First-principles data

Formula & System & Functional & Ti-N Wiberg bond order (bond to the leaving group) & Intrinsic atomic orbital charge on the central Ti [e] & Intrinsic atomic orbital charge on the leaving N [e] \\
\hline
third intermediate in the aqueous cleavage of the Ti-N bond of TiF3-NHTi(OH)3 (a cluster model of the oxidised surface of a nitride of Ti) by HO2⁻ (keeping its O-O bond) & 3 further explicit waters, etchant at 1 mol/L, a path on which the metal first binds the new group; at this point: with the bond whole and a new group other than water on the metal & ωB97M-V/SMD//B3LYP-D4 & 0.43 & 1.52 & -0.94 \\